According to PBEsol, a neutral Mn vacancy defect (Vac_Mn) in MnGa4 (space group Im-3m, no. 229) (30 atoms per supercell) has an average outward movement of the atoms coordinating the defect site of -0.098 angstrom and a greatest distance moved by any host atom of 0.129 angstrom.